Computed values

1. triclinic MnCrO₃ (space group P1̄): HSE06 calculated least direct gap 2.89 eV
2. tetragonal KNaCeBr₆ (space group P4₂nm): r2SCAN+rVV10 shifted to the HSE06 gap refractive index at long wavelengths 1.83, electronic permittivity 3.34, refractive index at 589 nm 1.96, birefringence at long wavelengths 0.015, birefringence at 589 nm 0.010, onset of direct absorption at 1 per μm 2.49 eV
3. cubic AuZn₇ (space group Fm3̄m): r²SCAN field gradient Vzz (Au) 0.00 ×10²¹ V/m²
4. tetragonal Sc₂RuPt (space group P4/mmm): r²SCAN shear modulus 72.9 GPa, Young's modulus 189 GPa, Poisson ratio 0.30, density 9.50 g/cm³, hydrostatic bulk modulus 156 GPa, universal anisotropy index 0.12